DFT results

With rev-vdW-DF2, we obtain for BaNCSCl in P21/m a mean distance from Ba to its 11 nearest neighbours of 3.260 Å.